Simulation summary

Task: estimate the DFT-PBEsol result for Ni₂LaSbN (Cmcm, orthorhombic).
Answer: DOS within ~0.4 eV of E_F 0.681 states/eV per atom, shear modulus (VRH average) 53.50 GPa, Young's modulus (Voigt–Reuss–Hill average) 141.6 GPa, Poisson's ratio ν_H in the Hill approximation 0.323, longitudinal acoustic velocity (polycrystalline average) 4.993 km s⁻¹ and aggregate shear-wave velocity V_S 2.554 km s⁻¹